Relaxed structures from a DFT study of these cases:
- perovskite BaTiO3 with 1 K for Ba and 1 Ta for Ti in 8 formula units; one quasi-random cell, stress-free
- perovskite KTaO3; stress-free

They can include metastable forms, forms that only their symmetry keeps from distorting, and reference structures, such as a clean host or a free molecule. Many lattices were held, and may come from another functional. Learned potentials proposed many of the starting structures, and made any amorphous part.

A crystal, started in the perovskite structure (7 Ba, 1 K, 24 O, 1 Ta and 7 Ti atoms), loosely relaxed in PBEsol with the lattice free:
40
Lattice="7.9583 0.003 0.0038 0.003 8.0023 0.0088 0.0038 0.0088 7.9992" pbc="T T T"
O 1.985 6.025 0.038
O 2.015 2.02 0.083
O 5.997 2.024 0.073
O 5.961 6.032 0.087
Ti 1.913 1.971 1.941
Ti 5.976 5.934 1.942
O 2.022 0.018 2.012
O 5.971 0.052 2.019
Ti 5.921 1.894 1.957
O 0.059 2.04 2.021
O 4.035 2.025 2.044
O 2.011 4.029 2.035
O 5.989 4.079 2.042
O 0.007 6.014 2.021
Ta 1.975 6.01 2.023
O 3.984 6.03 2.039
Ba 4.008 0.007 4.012
Ba 4.014 3.96 4.02
Ba 7.943 3.953 4.017
O 2.001 6.012 4.027
K 7.938 8.006 4.013
O 2.03 2.04 4.059
O 5.982 2.043 4.065
O 5.948 6.018 4.066
Ti 1.939 1.9 5.904
Ti 5.954 1.924 5.924
Ti 6.066 5.963 5.907
O 2.005 0.062 6.04
O 5.956 0.057 6.047
O 4.019 2.034 6.036
O 1.993 4.08 6.03
O 5.974 4.071 6.037
Ti 2.054 5.932 5.987
O 3.932 6.042 6.034
O 0.033 2.05 6.05
O 7.937 6.023 6.053
Ba 3.998 0.016 7.961
Ba 7.933 0.014 7.954
Ba 4.013 3.961 7.97
Ba 7.94 3.973 7.969

A crystal, started in the perovskite structure (7 Ba, 1 K, 24 O, 1 Ta and 7 Ti atoms), loosely relaxed in PBEsol with the lattice free:
40
Lattice="7.9938 -0.0077 -0.002 -0.0076 8.0053 -0.0011 -0.002 -0.0011 7.9597" pbc="T T T"
O 6.024 5.976 0.042
O 0.075 2.009 1.942
Ti 5.994 6.111 1.929
O 4.066 1.983 1.954
Ti 5.932 2.078 2.044
O 6.024 3.94 1.977
O 2.027 4.001 1.965
O 0.024 5.979 1.98
Ta 1.983 6.028 1.988
O 4.013 5.99 1.991
O 6.001 7.943 1.962
O 2.036 7.994 1.951
Ti 1.909 2.006 2.062
O 2.052 2.006 3.912
O 6.015 1.99 3.935
K 7.959 0.043 3.988
Ba 4.017 0.054 3.989
Ba 4.008 4.004 4.001
Ba 7.952 3.993 3.999
O 2.04 5.974 3.972
O 5.999 5.957 3.992
O 4.068 1.975 5.934
O 2.031 3.948 5.942
Ti 1.907 6.11 5.942
Ti 5.935 6.095 5.872
O 0.061 1.998 5.951
Ti 1.922 2.082 6.014
Ti 5.952 2.06 5.991
O 6.031 3.939 5.957
O 0.063 5.97 5.988
O 4.062 5.978 5.971
O 2.04 7.945 5.96
O 6.007 7.949 5.968
Ba 4.013 0.049 7.92
Ba 7.96 0.047 7.918
O 2.036 1.984 7.899
O 6.035 1.969 7.906
Ba 4.011 4.003 7.929
Ba 7.952 3.999 7.936
O 2.025 5.987 7.951

A crystal, started in the perovskite structure (Ba7KTaTi7O24), relaxed in PBEsol with the lattice free:
{"group": "Cm", "cell": {"a": 11.302, "b": 11.286, "c": 7.991, "beta": 90.2}, "sites": [["Ba", "2a", 0.0045, 0.5, 0.4959], ["Ba", "2a", 0.4983, 0.5, 0.4957], ["Ba", "2a", 0.4985, 0.5, 0.0031], ["Ba", "4b", 0.2513, 0.2531, 0.4967], ["Ba", "4b", 0.2516, 0.2536, 0.0025], ["K", "2a", 0.0044, 0.5, 0.0017], ["O", "2a", 0.245, 0, 0.0045], ["O", "2a", 0.2456, 0.5, 0.5095], ["O", "2a", 0.2466, 0, 0.5051], ["O", "2a", 0.2477, 0.5, 0.0083], ["O", "4b", 0.119, 0.1269, 0.2547], ["O", "4b", 0.1202, 0.3712, 0.7534], ["O", "4b", 0.1205, 0.3725, 0.2569], ["O", "4b", 0.1222, 0.1243, 0.7551], ["O", "4b", 0.368, 0.1237, 0.2566], ["O", "4b", 0.3686, 0.3767, 0.2551], ["O", "4b", 0.3693, 0.3773, 0.7558], ["O", "4b", 0.3709, 0.1261, 0.7534], ["O", "4b", 0.4961, 0.2504, 0.5111], ["O", "4b", 0.4966, 0.2527, 0.0078], ["Ta", "2a", 0.2518, 0, 0.7524], ["Ti", "2a", 0.2545, 0.5, 0.2408], ["Ti", "2a", 0.2583, 0.5, 0.7451], ["Ti", "2a", 0.2606, 0, 0.2478], ["Ti", "4b", 0.0057, 0.2559, 0.7442], ["Ti", "4b", 0.0079, 0.2509, 0.2395]]}

A crystal, started in the perovskite structure (Ba7KTaTi7O24), relaxed in r2SCAN+rVV10 with the lattice free:
{"group": "Cm", "cell": {"a": 11.336, "b": 11.319, "c": 8.018, "beta": 90.22}, "sites": [["Ba", "2a", 0.0042, 0.5, 0.4964], ["Ba", "2a", 0.4983, 0.5, 0.496], ["Ba", "2a", 0.4986, 0.5, 0.0031], ["Ba", "4b", 0.2511, 0.253, 0.4969], ["Ba", "4b", 0.2514, 0.2534, 0.0024], ["K", "2a", 0.004, 0.5, 0.0017], ["O", "2a", 0.2456, 0.5, 0.5103], ["O", "2a", 0.2457, 0, 0.0042], ["O", "2a", 0.2471, 0, 0.5058], ["O", "2a", 0.2473, 0.5, 0.0088], ["O", "4b", 0.1189, 0.1274, 0.2542], ["O", "4b", 0.1198, 0.3711, 0.7538], ["O", "4b", 0.12, 0.3725, 0.2563], ["O", "4b", 0.1228, 0.1242, 0.7551], ["O", "4b", 0.3681, 0.1232, 0.256], ["O", "4b", 0.3683, 0.377, 0.2547], ["O", "4b", 0.3691, 0.3776, 0.7559], ["O", "4b", 0.3711, 0.1256, 0.7536], ["O", "4b", 0.4964, 0.2502, 0.5121], ["O", "4b", 0.4968, 0.2523, 0.0081], ["Ta", "2a", 0.252, 0, 0.7523], ["Ti", "2a", 0.2545, 0.5, 0.2401], ["Ti", "2a", 0.2584, 0.5, 0.745], ["Ti", "2a", 0.2611, 0, 0.247], ["Ti", "4b", 0.0057, 0.2563, 0.7443], ["Ti", "4b", 0.0082, 0.2513, 0.2388]]}

A crystal, started in the perovskite structure (Ba7KTaTi7O24), relaxed in LDA with the lattice free:
{"group": "Cm", "cell": {"a": 11.182, "b": 11.177, "c": 7.908, "beta": 90.13}, "sites": [["Ba", "2a", 0.0041, 0.5, 0.4965], ["Ba", "2a", 0.4976, 0.5, 0.4963], ["Ba", "2a", 0.4977, 0.5, 0.0039], ["Ba", "4b", 0.2508, 0.2537, 0.0033], ["Ba", "4b", 0.2509, 0.2532, 0.4971], ["K", "2a", 0.0041, 0.5, 0.0024], ["O", "2a", 0.2453, 0, 0.0046], ["O", "2a", 0.2461, 0.5, 0.5075], ["O", "2a", 0.2471, 0, 0.5038], ["O", "2a", 0.2478, 0.5, 0.0068], ["O", "4b", 0.1201, 0.1265, 0.2543], ["O", "4b", 0.1211, 0.372, 0.7532], ["O", "4b", 0.1214, 0.3733, 0.2562], ["O", "4b", 0.1223, 0.1245, 0.7547], ["O", "4b", 0.3692, 0.1243, 0.2562], ["O", "4b", 0.3698, 0.3762, 0.2544], ["O", "4b", 0.3702, 0.3767, 0.7552], ["O", "4b", 0.3717, 0.1265, 0.7532], ["O", "4b", 0.4967, 0.2503, 0.5092], ["O", "4b", 0.4969, 0.2524, 0.0064], ["Ta", "2a", 0.2515, 0, 0.7531], ["Ti", "2a", 0.2523, 0.5, 0.2428], ["Ti", "2a", 0.2564, 0.5, 0.7471], ["Ti", "2a", 0.259, 0, 0.249], ["Ti", "4b", 0.0045, 0.2555, 0.746], ["Ti", "4b", 0.0059, 0.2509, 0.2414]]}
